First-principles data

According to r2SCAN meta-GGA, Ga3Pd4Co (Pbam) has a net magnetic moment of 0.00 μB/atom.
At the HSE06 hybrid DFT level, TiGaSc2O6 (R-3) shows a net magnetic moment of 0.00 μB/atom.
According to r²SCAN+rVV10, AgSbTe2 (P-3m1) has a net magnetic moment of 0.00 μB/atom.
At the r2SCAN meta-GGA level, Pb2AgO4 (R-3m) shows a net magnetic moment of 0.00 μB/atom.